Computed values

Formula & Space group & Case & Functional & Remark & Result \\
\hline
NH2/H-terminated AlN(10-10) (one NH2 on each surface Al, one H on each surface N) & - & band of the antisymmetric C-H stretch of CH3 bonded to N (the higher in wavenumber of 2 such; 3 modes per cell) at the reacting site after the step N-H* + Hf(NMe2)4 → N-Hf(NMe2)3* + HNMe2, lateral cell size 0.9 nm² & DFT (PBEsol) & the product may have lower forms & avg. bond length (stretching bonds) 1.107 Å \\
monoclinic InGaZnO4 & P2/m & substitutional mercury impurity at the gallium site (Hg_Ga), cation-ordered structure, total magnetic moment 1 μB for q = 0 and 0 μB for q = -1 & DFT (r2SCAN) & from an extrapolated curve; such values missed their lab check & relaxation energy in charge state 0, from the equilibrium geometry of charge state -1 0.57 eV; Huang-Rhys parameter for charge state 0, from the relaxed geometry of charge state -1 14 \\
aqueous [V(OH)(H2O)5]²⁺ & - & octahedral, triplet & ωB97M-V/SMD//B3LYP-D4 with no outer waters & - & Wiberg bond order of the V–hydroxide bond 0.94; WBI_min(V–OH2) 0.23; WBI_max(V–OH₂) 0.35 \\
4H-SiC & - & substitutional nitrogen impurity at the carbon site next to a silicon vacancy (N_C–V_Si), 4H polytype, charge -1, spin 1, on the hexagonal site of C and the quasi-cubic site of Si, about Cs symmetry, nucleus: Si with 4 C at 1.82 to 1.90 Å, 1.82 Å from the atom with the most spin, mean of 2 alike, the lower in isotropic coupling's size of 2 such & hybrid DFT (HSE06) & the isotropic part lacks core polarization & A_iso(²⁹Si) 13.8 MHz; silicon-29 dipolar hyperfine coupling constant (A∥ − A_iso)/2 0.13 MHz \\